Simulation summary

* ZrTaSeTe3 (P3m1), +1% biaxial strain in the (0001) plane: HSE06+D3(BJ) min. optical phonon freq. at Γ (imag. as negative) 36.25 cm^-1
* BrCd3I2P (No. 6), -0.75% uniaxial strain along [010]: r2SCAN meta-GGA min. optical phonon freq. at Γ (imag. as negative) 23.79 cm^-1, mean electronic dielectric constant ε∞ 4.828, long-wavelength refractive index n∞ averaged over polarisation directions 2.197
* MgGa2Ge (P4/mmm): GGA-PBEsol min. optical phonon freq. at Γ (imag. as negative) 65.62 cm^-1
* nickel diantimonide (NiSb2) (No. 225): HSE06 hybrid DFT min. optical phonon freq. at Γ (imag. as negative) 118.8 cm^-1
* dimagnesium silicate (Mg2SiO4) (No. 164), +1% biaxial strain in the (0001) plane: GGA-PBEsol min. optical phonon freq. at Γ (imag. as negative) 149.0 cm^-1, mean electronic dielectric constant ε∞ 2.890, long-wavelength refractive index n∞ averaged over polarisation directions 1.700, signed birefringence (nε − nω) 0.023 [experimental value: unstrained Mg2SiO4 (forsterite): refractive index = 1.67 (at 589 nm, single value for birefringent crystal); unstrained Mg2SiO4 (forsterite, Pnma): size of the birefringence = 0.035 (at 589 nm, gamma minus alpha)]
* GeO6SiSn (No. 149), -1.5% biaxial strain in the (0001) plane: rigid-ion Morse (force field) min. optical phonon freq. at Γ (imag. as negative) 204.1 cm^-1
* AlPS2Se2 (C2): PET-OMAD-S+D3(BJ) (machine-learned potential) (remark: doubtful: it relaxed to a cell whose proportions differ from the given one's by over 8%) min. optical phonon freq. at Γ (imag. as negative) 64.71 cm^-1, lattice thermal conductivity at 300 K, averaged over x, y and z 2.790 W/mK, average lattice thermal conductivity of the isotopically pure crystal at 300 K 2.838 W/mK
* ThCr2Si2-type SrCo2Si2 (I4/mmm), +1% biaxial strain in the (001) plane: MACE-MPA-0 (machine-learned potential) min. optical phonon freq. at Γ (imag. as negative) 141.8 cm^-1
* PRuSr (No. 129), -0.8% biaxial strain in the (001) plane: r2SCAN meta-GGA min. optical phonon freq. at Γ (imag. as negative) 82.02 cm^-1
* Ruddlesden-Popper dibarium stannate (No. 139), +3% shear strain between [001] and [100]: r2SCAN meta-GGA min. optical phonon freq. at Γ (imag. as negative) 90.48 cm^-1
* ordered Eu5Mg0.5Cd0.5 (No. 139): GGA-PBEsol min. optical phonon freq. at Γ (imag. as negative) 39.14 cm^-1
* Ge2Pd2Y (No. 139), +1% uniaxial strain along [100]: vdW-DF-C09 min. optical phonon freq. at Γ (imag. as negative) 50.40 cm^-1
* NiAs-type IrSn (No. 194), +1.5% biaxial strain in the (11-20) plane: r2SCAN meta-GGA min. optical phonon freq. at Γ (imag. as negative) 98.23 cm^-1
* Cu3Mg2Sb (No. 164): PET-MAD-S 1.6 (machine-learned potential) min. optical phonon freq. at Γ (imag. as negative) 56.58 cm^-1
* Co7NiTi4 (No. 10): GGA-PBEsol min. optical phonon freq. at Γ (imag. as negative) -48.17 cm^-1
* ZrTaS4 (Cm): r2SCAN+D3(BJ) min. optical phonon freq. at Γ (imag. as negative) 70.56 cm^-1
* Co2PdPt5 (No. 139), +1.2% uniaxial strain along [001]: r2SCAN meta-GGA min. optical phonon freq. at Γ (imag. as negative) 61.85 cm^-1
* F6NiSn (No. 148), -1% uniaxial strain along [0001]: r2SCAN meta-GGA min. optical phonon freq. at Γ (imag. as negative) 134.6 cm^-1
* CaInLiSc (No. 216): SevenNet-l3i5 (machine-learned potential) min. optical phonon freq. at Γ (imag. as negative) 103.2 cm^-1
* Ir2La2Ni (No. 71), +3% biaxial strain in the (001) plane: r2SCAN meta-GGA min. optical phonon freq. at Γ (imag. as negative) 60.53 cm^-1
* CdGaInSe2Te2 (No. 5), +2.4% uniaxial strain along [001]: r2SCAN meta-GGA min. optical phonon freq. at Γ (imag. as negative) 49.36 cm^-1, mean electronic dielectric constant ε∞ 7.332, long-wavelength refractive index n∞ averaged over polarisation directions 2.708
* plumbic chloride (PbCl4) (No. 121): rVV10 min. optical phonon freq. at Γ (imag. as negative) 56.16 cm^-1
* CdBeZn2S4 (P3m1), on the lattice of MgBeZn2S4: PET-OMat-S (machine-learned potential) min. optical phonon freq. at Γ (imag. as negative) 41.85 cm^-1
* Pd8Te (No. 139), +1% uniaxial strain along [001]: PET-OMat-S (machine-learned potential) min. optical phonon freq. at Γ (imag. as negative) 57.51 cm^-1
* AgMgSc4 (No. 123): GGA-PBEsol min. optical phonon freq. at Γ (imag. as negative) 88.10 cm^-1
* HfNZr2 (No. 5): MACE-MPA-0 (machine-learned potential) min. optical phonon freq. at Γ (imag. as negative) 77.43 cm^-1
* Cu4InLa (No. 216), -1% biaxial strain in the (001) plane: GGA-PBEsol min. optical phonon freq. at Γ (imag. as negative) 103.6 cm^-1
* θ-Al2O3 (C2/m), at 3 GPa: GGA-PBEsol min. optical phonon freq. at Γ (imag. as negative) 185.8 cm^-1, lattice thermal conductivity at 300 K, averaged over x, y and z 38.34 W/mK, average lattice thermal conductivity of the isotopically pure crystal at 300 K 38.41 W/mK [experimental value: Al2O3 (sapphire (α), R-3c) at ambient pressure: thermal conductivity = 30 W/(m K) (300 K)]
* monoclinic arsenic(III) selenide, +1.5% biaxial strain in the (010) plane: rVV10 min. optical phonon freq. at Γ (imag. as negative) 16.04 cm^-1
* MnFeNi10 (C2/m): MACE-MPA-0 (machine-learned potential) min. optical phonon freq. at Γ (imag. as negative) 129.2 cm^-1
* Au2Ba (No. 191), on the lattice of BaCu2: GGA-PBEsol min. optical phonon freq. at Γ (imag. as negative) -60.54 cm^-1
* Sc2SbSe (R-3m): GGA-PBEsol min. optical phonon freq. at Γ (imag. as negative) 143.6 cm^-1